At the r2SCAN+rVV10 level, wz-AlN:Mg,Zr with 8.33% Mg and 8.33% Zr as percentages of all cation sites ((0001) film at +3% biaxial strain, one quasi-random Al40Mg4Zr4N48 cell, single domain) (remark: not checked against measurements) shows an e33 of 2.78 C/m2, an e31 of -0.52 C/m2, an e15 of -0.12 C/m2 and an effective e31 of a clamped film of -1.99 C/m2.
At the DFT-LDA level, anion-doped polar o-Hf0.5Zr0.5O2 with 6.25% of the anion sites occupied by N and 3.12% of the O sites vacant as charge compensation (stress-free, one quasi-random Hf16Zr16O58N4 cell, single domain, axis 1 the long one and 3 along the polarization as counted from fluorite) (remark: not checked against measurements; the polar phase is strongly distorted; functionals disagree widely) shows an e33 of 2.02 C/m2.
According to r2SCAN meta-GGA, AlN (wurtzite), Sc content 16.7% of all cation sites, Sc in alternate (0001) layers only (stress-free, Al40Sc8N48 cell, single domain) has an e33 of 1.76 C/m2, an e31 of -0.61 C/m2, an e15 of -0.29 C/m2 and an effective e31 of a clamped film of -1.32 C/m2.
At the GGA-PBEsol level, wz-AlN:Zn,Ti with 4.17% Zn and 4.17% Ti as percentages of all cation sites (stress-free, one quasi-random Al44Zn2Ti2N48 cell, single domain) (remark: not checked against measurements) shows an e33 of 1.62 C/m2, an e31 of -0.61 C/m2, an e15 of -0.31 C/m2 and an effective e31 of a clamped film of -1.16 C/m2.
According to DFT-LDA, polar orthorhombic (Pca21) ZrO2 with Ce on 12.5% of the cation sites ((001) film at -2% biaxial strain, one quasi-random Zr28Ce4O64 cell, single domain, axis 1 the long one and 3 along the polarization as counted from fluorite) (remark: not checked against measurements) has an e33 of -1.16 C/m2, an e31 of 0.01 C/m2, an e32 of -1.75 C/m2, an e15 of 0.15 C/m2 and an e24 of 0.96 C/m2.
At the r2SCAN meta-GGA level, polar orthorhombic (Pca21) Hf0.5Zr0.5O2 with La on 6.25% of the cation sites and compensating vacancies on 1.56% of the O sites ((111) film at +1% biaxial strain, one quasi-random Hf15Zr15La2O63 cell, single domain, axis 1 the long one and 3 along the polarization as counted from fluorite) (remark: not checked against measurements) shows an e33 of -1.33 C/m2, an e31 of -2.38 C/m2, an e32 of -1.88 C/m2, an e15 of -0.43 C/m2 and an e24 of 0.60 C/m2.
At the GGA-PBEsol level, wz-ZnO:Na,Sc with 4.17% Na and 4.17% Sc as percentages of all cation sites (stress-free, one quasi-random Zn44Na2Sc2O48 cell, single domain) (remark: not checked against measurements) shows an e33 of 1.32 C/m2, an e31 of -0.61 C/m2, an e15 of -0.46 C/m2 and an effective e31 of a clamped film of -1.34 C/m2.
At the GGA-PBEsol level, polar orthorhombic (Pca21) HfO2 with La on 12.5% of the cation sites and Nb on 12.5% of the cation sites (stress-free, one quasi-random Hf24La4Nb4O64 cell, single domain, axis 1 the long one and 3 along the polarization as counted from fluorite) (remark: not checked against measurements) shows an e33 of -3.31 C/m2, an e31 of -3.19 C/m2, an e32 of -1.66 C/m2, an e15 of -0.36 C/m2 and an e24 of 0.89 C/m2.
According to r2SCAN meta-GGA, wz-AlN:Zn,Hf with 8.33% Zn and 8.33% Hf as percentages of all cation sites ((0001) film at -3% biaxial strain, one quasi-random Al40Zn4Hf4N48 cell, single domain) (remark: not checked against measurements) has an e33 of 1.19 C/m2, an e31 of -0.81 C/m2, an e15 of -0.53 C/m2 and an effective e31 of a clamped film of -1.17 C/m2.
According to r2SCAN+rVV10, wurtzite GaN with B on 12.5% of the cation sites (stress-free, one quasi-random Ga42B6N48 cell, single domain) (remark: not checked against measurements; functionals disagree widely) has an e33 of 0.28 C/m2.
According to r2SCAN+rVV10, wz-AlN:Ca,Hf with 16.7% Ca and 16.7% Hf as percentages of all cation sites ((0001) film at -2% biaxial strain, one quasi-random Al32Ca8Hf8N48 cell, single domain) (remark: not checked against measurements) has an e33 of 1.31 C/m2, an e31 of -0.83 C/m2, an e15 of -0.49 C/m2 and an effective e31 of a clamped film of -1.44 C/m2.
According to GGA-PBEsol, B-doped polar orthorhombic Hf0.5Zr0.5O2 (Pca2₁) with B on 12.5% of cation sites and charge-compensating vacancies on 3.12% of O sites (stress-free, one quasi-random Hf14Zr14B4O62 cell, single domain, axis 1 the long one and 3 along the polarization as counted from fluorite) (remark: not checked against measurements) has an e33 of -0.92 C/m2, an e31 of -1.19 C/m2, an e32 of -0.75 C/m2, an e15 of -0.21 C/m2 and an e24 of 0.32 C/m2.
According to r2SCAN+rVV10, polar Pca2₁ orthorhombic Hf0.5Zr0.5O2 ((111) film at -1% biaxial strain, one quasi-random Hf16Zr16O64 cell, single domain, axis 1 the long one and 3 along the polarization as counted from fluorite) (remark: not checked against measurements) has an e33 of -1.68 C/m2, an e31 of -1.38 C/m2, an e32 of -1.67 C/m2, an e15 of -0.19 C/m2 and an e24 of 0.70 C/m2.
At the DFT-LDA level, polar orthorhombic (Pca21) HfO2 with Mg on 3.12% of the cation sites and compensating vacancies on 1.56% of the O sites ((001) film at +1% biaxial strain, one quasi-random Hf31MgO63 cell, single domain, axis 1 the long one and 3 along the polarization as counted from fluorite) (remark: not checked against measurements) shows an e33 of -1.61 C/m2, an e31 of -1.56 C/m2, an e32 of -1.40 C/m2, an e15 of -0.28 C/m2 and an e24 of 0.60 C/m2.
According to r2SCAN meta-GGA, wurtzite Al0.67Sc0.33N with Ca on 4.17% of the cation sites and Ti on 4.17% of the cation sites (stress-free, one quasi-random Al28Sc16Ti2Ca2N48 cell, single domain) (remark: not checked against measurements) has an e33 of 2.47 C/m2, an e31 of -0.65 C/m2, an e15 of -0.24 C/m2 and an effective e31 of a clamped film of -2.30 C/m2.
At the r2SCAN+rVV10 level, wz-AlN:In,Gd with 16.7% In and 16.7% Gd as percentages of all cation sites (stress-free, one quasi-random Al32In8Gd8N48 cell, single domain) (remark: not checked against measurements) shows an e33 of 1.52 C/m2, an e31 of -0.63 C/m2, an e15 of -0.43 C/m2 and an effective e31 of a clamped film of -1.23 C/m2.